Simulation summary

SiO2 (amorphous), one HF molecule, at one cell's bottleneck, in a ring of 9 Si and 9 O atoms, centred 2.19 Å from the nearest atom of the undisturbed glass, closest contact H to O 1.76 Å; PBE0-D3(BJ) on r²SCAN+rVV10 geometries (remark: not checked against measurements; a learned potential made the glass); E_TS − E_gas for permeation (TS: highest point of the easiest path through the glass, gas: free-gas reference state) 0.18 eV; migration barrier from the lowest-energy site to the highest saddle point on the most favorable path through the glass 0.59 eV
ZrSiO4 (amorphous), one He atom; r²SCAN on r²SCAN+rVV10 geometries (remark: the same calculation in r2SCAN+rVV10 missed its lab check on average over such films; a learned potential made the glass); energy barrier for permeation from the gas phase to the highest saddle point on the most favourable path through the glass, median across 5 simulation cells 0.74 eV; median migration energy E_m of 5 model cells (deepest site to the peak of the lowest-barrier path across the glass) 0.70 eV
hydrogenated amorphous carbon (a-C:H) with 36% H (modelled as C96H54), one H2O molecule; rev-vdW-DF2 on r²SCAN+rVV10 geometries (remark: not checked against measurements; the glass is a bond-switching model; for the intact gas, which may also react with the glass); energy barrier for permeation from the gas phase to the highest saddle point on the most favourable path through the glass, median across 5 simulation cells 1.06 eV; median migration energy E_m of 5 model cells (deepest site to the peak of the lowest-barrier path across the glass) 1.49 eV
hydrogenated amorphous silicon carbonitride (SiCN:H) with 39% H (modelled as Si36N22C28H54), one Xe atom, at one cell's bottleneck, in a ring of 12 Si, 5 C and 7 N atoms, centred 1.47 Å from the nearest atom of the undisturbed glass, closest contact Xe to H 2.54 Å; r²SCAN on r²SCAN+rVV10 geometries (remark: not checked against measurements; the glass is a bond-switching model); E_TS − E_gas for permeation (TS: highest point of the easiest path through the glass, gas: free-gas reference state) 3.50 eV; migration barrier from the lowest-energy site to the highest saddle point on the most favorable path through the glass 3.54 eV
borophosphosilicate glass with three B and two P to 14 Si (modelled as Si28B6P4O75), one HCl molecule, at one cell's bottleneck, in a ring of 5 Si, 1 B, 1 P and 7 O atoms, centred 2.22 Å from the nearest atom of the undisturbed glass, closest contact H to O 2.19 Å; rev-vdW-DF2 on r²SCAN+rVV10 geometries (remark: not checked against measurements; the glass is a bond-switching model; for the intact gas, which may also react with the glass); E_TS − E_gas for permeation (TS: highest point of the easiest path through the glass, gas: free-gas reference state) 0.99 eV; migration barrier from the lowest-energy site to the highest saddle point on the most favorable path through the glass 1.43 eV
OSG (SiCOH) with one methyl group per three Si atoms (modeled as Si30C10O55H30), one Ne atom, at one cell's bottleneck, centred 2.1 Å from the nearest atom of the undisturbed glass, closest contact Ne to H 2.25 Å; rev-vdW-DF2 on r²SCAN+rVV10 geometries (remark: not checked against measurements; the glass is a bond-switching model); E_TS − E_gas for permeation (TS: highest point of the easiest path through the glass, gas: free-gas reference state) 0.21 eV; migration barrier from the lowest-energy site to the highest saddle point on the most favorable path through the glass 0.31 eV
amorphous SiOCN with 11 at.% H (Si40O40N18C10H14 model), one Cl2 molecule; r²SCAN on r²SCAN+rVV10 geometries (remark: not checked against measurements; the glass is a bond-switching model; for the intact gas, which may also react with the glass; may be too low, as a cell with no path isn't counted); energy barrier for permeation from the gas phase to the highest saddle point on the most favourable path through the glass, median across 2 simulation cells 0.85 eV; median migration energy E_m of 2 model cells (deepest site to the peak of the lowest-barrier path across the glass) 1.00 eV
organosilicate glass (SiCOH) with one methyl group to each Si (modelled as Si22C22O33H66), one CH4 molecule, at one cell's bottleneck, centred 2.01 Å from the nearest atom of the undisturbed glass, closest contact H to H 2.11 Å; r²SCAN on r²SCAN+rVV10 geometries (remark: not checked against measurements; the glass is a bond-switching model; what the saddle joins is unconfirmed; a lower path may be missing; the top is approximate, as no saddle converged); E_TS − E_gas for permeation (TS: highest point of the easiest path through the glass, gas: free-gas reference state) 0.28 eV; migration barrier from the lowest-energy site to the highest saddle point on the most favorable path through the glass 0.32 eV
organosilicate glass (SiCOH) with 25% of its bridges as Si-CH2-Si (Si32C16O48H32 model), one He atom, at one cell's bottleneck, in a ring of 8 Si, 2 C and 6 O atoms, centred 2.17 Å from the nearest atom of the undisturbed glass, closest contact He to H 2.20 Å; r²SCAN+rVV10 (remark: not checked against measurements; the glass is a bond-switching model); E_TS − E_gas for permeation (TS: highest point of the easiest path through the glass, gas: free-gas reference state) 0.20 eV; migration barrier from the lowest-energy site to the highest saddle point on the most favorable path through the glass 0.23 eV; zero-point energy correction to the permeation barrier 0.04 eV
InGaZnO4 (amorphous), one H2O molecule, at one cell's bottleneck, centred 1.65 Å from the nearest atom of the undisturbed glass, closest contact H to O 1.35 Å; PBE0-D3(BJ) on r²SCAN+rVV10 geometries (remark: not checked against measurements; a learned potential made the glass; bonds of the glass change; for the intact gas, which may also react with the glass; the gas reacts beyond the saddle); E_TS − E_gas for permeation (TS: highest point of the easiest path through the glass, gas: free-gas reference state) 2.73 eV; migration barrier from the lowest-energy site to the highest saddle point on the most favorable path through the glass 2.99 eV
OSG (SiCOH) with two methyl groups per three Si atoms (modeled as Si27C18O45H54), one Cl2 molecule, at one cell's bottleneck, centred 1.96 Å from the nearest atom of the undisturbed glass, closest contact Cl to H 2.62 Å; PBE0-D3(BJ) on r²SCAN+rVV10 geometries (remark: not checked against measurements; the glass is a bond-switching model; for the intact gas, which may also react with the glass; a lower path may be missing); E_TS − E_gas for permeation (TS: highest point of the easiest path through the glass, gas: free-gas reference state) 0.17 eV; migration barrier from the lowest-energy site to the highest saddle point on the most favorable path through the glass 0.58 eV
Al2SiO5 (amorphous), one triplet O2 molecule; r²SCAN on r²SCAN+rVV10 geometries (remark: not checked against measurements; a learned potential made the glass; the search can miss sites where the gas takes an electron or reacts); energy barrier for permeation from the gas phase to the highest saddle point on the most favourable path through the glass, median across 5 simulation cells 2.69 eV
H-free amorphous silicon oxycarbide with 9 at.% C (Si42C10O64 model), one HCl molecule, at one cell's bottleneck, in a ring of 10 Si, 1 C and 9 O atoms, centred 2.32 Å from the nearest atom of the undisturbed glass, closest contact H to O 1.65 Å; rev-vdW-DF2 on r²SCAN+rVV10 geometries (remark: not checked against measurements; the glass is a bond-switching model; for the intact gas, which may also react with the glass; the top is approximate, as no saddle converged); E_TS − E_gas for permeation (TS: highest point of the easiest path through the glass, gas: free-gas reference state) 0.69 eV; migration barrier from the lowest-energy site to the highest saddle point on the most favorable path through the glass 1.17 eV
hydrogenated amorphous silicon carbonitride (a-SiCN:H, 21 at.% H, Si46N32C26H28 cell), one triplet O2 molecule, at one cell's bottleneck, in a ring of 11 Si, 7 C and 4 N atoms, centred 1.83 Å from the nearest atom of the undisturbed glass, closest contact O to H 1.95 Å; r²SCAN on r²SCAN+rVV10 geometries (remark: not checked against measurements; the glass is a bond-switching model; the search can miss sites where the gas takes an electron or reacts; for the intact gas, which may also react with the glass); E_TS − E_gas for permeation (TS: highest point of the easiest path through the glass, gas: free-gas reference state) 0.59 eV; migration barrier from the lowest-energy site to the highest saddle point on the most favorable path through the glass 0.65 eV
amorphous SiBCN with 8 at.% H (Si28B24N54C8H10 model), one HF molecule, at one cell's bottleneck, centred 2.05 Å from the nearest atom of the undisturbed glass, closest contact H to N 2.08 Å; r²SCAN on r²SCAN+rVV10 geometries (remark: not checked against measurements; the glass is a bond-switching model; for the intact gas, which may also react with the glass; the gas reacts beyond the saddle); E_TS − E_gas for permeation (TS: highest point of the easiest path through the glass, gas: free-gas reference state) 0.09 eV; migration barrier from the lowest-energy site to the highest saddle point on the most favorable path through the glass 0.72 eV
PSG with a cation fraction P/(P + Si) of 1/9 (model Si32P4O74), one Ne atom, at one cell's bottleneck, in a ring of 6 Si and 6 O atoms, centred 2.25 Å from the nearest atom of the undisturbed glass, closest contact Ne to O 2.46 Å; r²SCAN on r²SCAN+rVV10 geometries (remark: not checked against measurements; the glass is a bond-switching model; the top is approximate, as no saddle converged); E_TS − E_gas for permeation (TS: highest point of the easiest path through the glass, gas: free-gas reference state) 0.58 eV; migration barrier from the lowest-energy site to the highest saddle point on the most favorable path through the glass 0.64 eV
HfO2 (amorphous), one He atom, at one cell's bottleneck, in a ring of 4 Hf and 4 O atoms, centred 1.38 Å from the nearest atom of the undisturbed glass, closest contact He to O 1.94 Å; rev-vdW-DF2 on r²SCAN+rVV10 geometries (remark: not checked against measurements; a learned potential made the glass; bonds of the glass change); E_TS − E_gas for permeation (TS: highest point of the easiest path through the glass, gas: free-gas reference state) 2.36 eV; migration barrier from the lowest-energy site to the highest saddle point on the most favorable path through the glass 1.90 eV
FSG (SiOF) with 7 at.% F (modeled as Si36F8O68), one HCl molecule, at one cell's bottleneck, in a ring of 11 Si and 11 O atoms, centred 2.2 Å from the nearest atom of the undisturbed glass, closest contact H to F 2.31 Å; r²SCAN+rVV10 (remark: not checked against measurements; the glass is a bond-switching model); E_TS − E_gas for permeation (TS: highest point of the easiest path through the glass, gas: free-gas reference state) 0.59 eV; migration barrier from the lowest-energy site to the highest saddle point on the most favorable path through the glass 1.01 eV; zero-point energy correction to the permeation barrier 0.06 eV
amorphous Si3N4, one Ne atom, at one cell's bottleneck, in a ring of 5 Si and 5 N atoms, centred 2.01 Å from the nearest atom of the undisturbed glass, closest contact Ne to N 2.23 Å; PBE0-D3(BJ) on r²SCAN+rVV10 geometries (remark: not checked against measurements; a learned potential made the glass); E_TS − E_gas for permeation (TS: highest point of the easiest path through the glass, gas: free-gas reference state) 2.93 eV; migration barrier from the lowest-energy site to the highest saddle point on the most favorable path through the glass 2.74 eV
amorphous Si4O5N2, one CH4 molecule; r²SCAN+rVV10 (remark: not checked against measurements; a learned potential made the glass); energy barrier for permeation from the gas phase to the highest saddle point on the most favourable path through the glass, median across 5 simulation cells 2.80 eV; ZPE-corrected permeation barrier (highest point on the lowest-barrier path through the glass, relative to the free gas, median of 5 cells) 3.00 eV; median migration energy E_m of 5 model cells (deepest site to the peak of the lowest-barrier path across the glass) 2.77 eV; E_top − E_site for diffusion, ZPE included (highest point of the easiest path through the glass above the lowest-energy site, 5-cell median) 2.87 eV
hydrogenated a-Si containing 10 atomic percent hydrogen (represented by H12Si108), one Ar atom, at one cell's bottleneck, in a ring of 12 Si atoms, centred 2.18 Å from the nearest atom of the undisturbed glass, closest contact Ar to Si 2.61 Å; r²SCAN on r²SCAN+rVV10 geometries (remark: not checked against measurements; a learned potential made the glass); E_TS − E_gas for permeation (TS: highest point of the easiest path through the glass, gas: free-gas reference state) 5.52 eV; migration barrier from the lowest-energy site to the highest saddle point on the most favorable path through the glass 5.22 eV
amorphous Al2O3, one Ne atom, at one cell's bottleneck, in a ring of 4 Al and 4 O atoms, centred 1.62 Å from the nearest atom of the undisturbed glass, closest contact Ne to O 2.19 Å; rev-vdW-DF2 on r²SCAN+rVV10 geometries (remark: not checked against measurements; a learned potential made the glass; bonds of the glass change); E_TS − E_gas for permeation (TS: highest point of the easiest path through the glass, gas: free-gas reference state) 3.09 eV; migration barrier from the lowest-energy site to the highest saddle point on the most favorable path through the glass 2.71 eV
Ta2O5 (amorphous), one H2O molecule; PBE0-D3(BJ) on r²SCAN+rVV10 geometries (remark: not checked against measurements; a learned potential made the glass; for the intact gas, which may also react with the glass; in some cells a lower path may be missing, or the top is approximate, as no saddle converged, or the gas reacts beyond the saddle, or one of the path's saddles is unconfirmed, so the barrier may be too low); energy barrier for permeation from the gas phase to the highest saddle point on the most favourable path through the glass, median across 5 simulation cells 0.98 eV; median migration energy E_m of 5 model cells (deepest site to the peak of the lowest-barrier path across the glass) 1.87 eV
threefold-coordinated (sp²) amorphous BN, one H2 molecule, at one cell's bottleneck, centred 1.6 Å from the nearest atom of the undisturbed glass, closest contact H to N 1.50 Å; r²SCAN+rVV10 (remark: not checked against measurements; the glass is a bond-switching model; for the intact gas, which may also react with the glass; the gas reacts beyond the saddle); E_TS − E_gas for permeation (TS: highest point of the easiest path through the glass, gas: free-gas reference state) 2.21 eV; migration barrier from the lowest-energy site to the highest saddle point on the most favorable path through the glass 2.38 eV; zero-point energy correction to the permeation barrier 0.19 eV